Task: estimate the r2SCAN0 result for lithium magnesium iodide (Li2MgI4) (space group Cmmm).
Answer: calculated band gap 5.3 eV